First-principles data

| Formula | Symmetry | Case | Theory | Remark | Highest spin magnetic moment among all atomic sites [μB] |
|---|---|---|---|---|---|
| RbTiSe2 | C2/c | (001) surface, 5.5 Å film | r²SCAN+rVV10 | - | 0.804 |
| La3MnAlS7 | P63 | - | LDA+U | not the ground state | 4.463 |